At the r2SCAN+D4 level, Fr3 Sb1 Te3 (space group Pnma) shows a net spin moment of 0.00 μB per atom.
According to r2SCAN, Al1 Nd2 Rh2 (space group C2/c) has a bulk modulus of 98 GPa.
According to r2SCAN, Co3 Li1 O6 (space group C2/m) has a largest atomic magnetic moment of 0.76 μB, a Js of 0.00 T and a FM stabilisation energy against the most favourable competing order of -8 meV per magnetic atom.
At the r2SCAN+rVV10 level, Ag (space group Cm) shows a D_calc of 10.19 g cm⁻³, a decomposition energy (negative if stable) of 56 meV per atom, a cohesive energy of 3.11 eV/atom and a total density of states (TDOS) at EF of 0.24 per eV per atom. As measured, Ag (Fm-3m) has a density of 10.5 g/cm³ (pure) and a cohesive energy of 68 kcal/mol, or 2.95 eV per atom (at 0 K).
According to r2SCAN+rVV10, Cs2CuGaAs2 (space group P42/m) has a net spin moment of 0.00 μB per atom.
According to r2SCAN+rVV10, CaTiTeO6 (space group P312) has an atomic volume of 12.7 A^3/atom.
According to r2SCAN, As4 Fe3 Mn1 Sr2 (space group P4₂/mcm) has a formation energy of -0.68 eV/atom.
According to r2SCAN, Ba1 Ga2 Nb2 O12 Sr3 (001) (space group P4/nmm) (differently terminated) has a surface energy of 1.29 J m-2.
According to r2SCAN+rVV10, As10 Cs3 Ga13 (space group Pm3̄) has a bulk modulus of 56 GPa.
At the r2SCAN level, C2 Cu10 Ni5 (space group P3m1) shows a weighted surface energy γ̄ (Wulff shape) of 0.67 J m-2, a proportion of the equilibrium particle surface occupied by the dominant facet type of 77 %, a flatness of the minimum-surface-energy crystal shape of 6.43, an elongation of the equilibrium crystal habit of 1, a Wadell sphericity of the Wulff polyhedron of 0.54 and a formation energy ΔEf for a 5 nm crystallite of 0.187 eV/atom.
According to r2SCAN, C2 Hg2 Ti3 (space group R3̄m) has a D_calc of 9.39 g cm⁻³, a decomposition energy (negative if stable) of -16 meV per atom, a cohesive energy of 5.02 eV/atom and a total density of states (TDOS) at EF of 0.26 per eV per atom.
At the r2SCAN level, Ga3 O6 Rh1 (space group P2₁/m) shows a formation energy of -1.78 eV/atom.
According to r2SCAN, Nb1 O4 Y1 (space group I4₁/amd) has a formation energy of -3.34 eV/atom.
At the r2SCAN level, Gd1 O6 Rb3 Sc2 (space group P6₃/mcm) (remark: the magnetic order is undecided) shows a net spin moment of 0.58 μB per atom.
At the r2SCAN level, Ru1 V6 W1 (space group P4/mmm) (remark: the magnetic order is undecided) shows a largest atomic magnetic moment of 0.41 μB, a Js of 0.00 T, an unsigned degree of spin polarisation at EF of 0.00 % and a FM stabilisation energy against the most favourable competing order of -2 meV per magnetic atom.
According to r2SCAN, a neutral Ca vacancy in As2 Au2 Ca1 Rb1 (space group P3̄m1) has a change in total cell magnetization due to one vacancy of 0.00 μB.
According to r2SCAN, W5Re2C7 (space group Amm2) has a formation energy of -0.11 eV/atom.
According to the study of a defect (r2SCAN+rVV10, along one configuration coordinate), P substituting for S in wurtzite BeS (space group P6₃mc) has a width of the acceptor-related luminescence band at room temperature of 0.47 eV and a total Huang-Rhys (HR) factor of the defect centre of 7.4.
At the r2SCAN+U level, NiSb2O6 (space group P42/mnm) shows an atomic volume of 11.2 A^3/atom.
At the r2SCAN level, the (110) surface of Pd16Se7 (space group I-43m) shows a ΔE_ads of undissociated CH₄ at the r²SCAN level of -0.24 eV.
According to B3LYP, Al1 Bi5 O21 Si5 Ti1 (space group P1) has a theoretical E_gap of 4.40 eV.
At the RPBE level, As7 Tc3 (211) (space group Im3̄m) shows a H adsorption energy (RPBE) of 0.07 eV.
According to r2SCAN, Bi1 Na1 O5 Si1 (110) (space group P1̄) (on: anion) has an energy of adsorption Ead of H bound to an anion of -2.74 eV.
According to r2SCAN+U+rVV10, Ge2 I24 Mn13 (space group P1̄) has a theoretical Eg^dir of 1.32 eV and a bandgap calculated with spin–orbit coupling (SOC) of 1.16 eV.
According to r2SCAN, PdHf8Ti15O48 (space group Cm) has a theoretical E_gap of 2.10 eV.
At the r2SCAN level, In1 Mn1 Pd4 (space group Cmcm) shows a largest atomic magnetic moment of 4.16 μB, a Js of 0.00 T, an unsigned degree of spin polarisation at EF of 0.00 % and a FM stabilisation energy against the most favourable competing order of -16 meV per magnetic atom.
According to r2SCAN, Ga2 Ni1 Rh1 Th1 (space group P4/nmm) has an atomic volume of 17.4 A^3/atom.
According to r2SCAN+rVV10, Ba2 Bi2 La2 Sb1 (space group R3̄m) (remark: the magnetic order is undecided) has a largest atomic magnetic moment of 0.06 μB and a Js of 0.04 T.
According to r2SCAN with spin-orbit coupling, B1 Cs1 P4 Si3 (space group P2₁/m) has an E_inv (r2SCAN, negative for inverted bands) of 2.00 eV.
At the r2SCAN level, Cd1 O6 Pb1 Te1 (space group C2) shows an atomic volume of 13.2 A^3/atom.
At the r2SCAN level, Mg1 O3 Th1 (301) (space group Pnma) shows a surface energy of 1.43 J m-2.
According to r2SCAN+rVV10, Mg4 Mn1 N1 O4 (space group I4/mmm) has a net spin moment of 0.00 μB per atom.